First-principles data

* BaMgAuSiGe (space group C2221): OFR2 (remark: doubtful: it includes the strain energy of another functional's geometry) energy of mixing ΔE_mix (reference states: BaMgAuSi₂ and BaMgAuGe₂, both in space group I4̄m2) -3.488 meV/atom